{"formula": "La2IrPd3Sn4", "sg": "P-4m2", "xc": "DFT (r2SCAN)", "V_zz at the Ir nucleus [×10²¹ V/m²]": -9.61, "iridium electric field gradient (EFG) asymmetry parameter": 0.00}
{"formula": "Sr3Au2In4", "sg": "C2/m", "xc": "DFT (r2SCAN)", "V_zz at the Au nucleus [×10²¹ V/m²]": 38.3, "gold electric field gradient (EFG) asymmetry parameter": 0.09, "magnitude of the Au quadrupole coupling constant [MHz]": 507, "highest NQR transition frequency for Au [MHz]": 254}